{"compound": "bare TiN(100)", "system": "(diethylamino)trimethylsilane adsorbed, 1.16 nm² cell", "method": "optB88-vdW//r²SCAN+rVV10", "remark": "not checked against measurements", "molecular adsorption energy (negative if bound) [eV]": -1.00}